DFT results

crystal	system	method	remark	isotropic ¹⁷⁷Hf hyperfine coupling a [MHz]	axial ¹⁷⁷Hf hyperfine coupling b (A∥ = a + 2b) [MHz]
monoclinic HfO2	Cu interstitial, charge +2, spin 1/2, about Ci symmetry, nucleus: Hf with 7 O at 2.04 to 2.20 Å, 2.96 Å from the atom with the most spin, mean of 2 alike	r²SCAN on HSE06 geometries	hardly checked against measurements for such a metal; the isotropic part lacks core polarization	-4.45	0.18